Computed values

* amorphous InGaZnO4 generated with a cooling rate of 270 K/ps, Ga atom (bonded to 4 O; 3.55 Å from the defect) at an O vacancy (charge 0; the missing O was bonded to 2 In and 1 Ga; nearest metals Ga at 1.6 Å, In at 1.7 Å, In at 2.5 Å, In at 3.5 Å and In at 3.5 Å): r2SCAN meta-GGA (remark: not checked against measurements; a learned potential made the glass; with the core hole its sign may differ) Ga 1s binding energy shift in the initial-state approximation, relative to the Ga mean in the pristine film -0.02 eV, defect-induced initial-state shift in the Ga 1s binding energy of the same atom -0.04 eV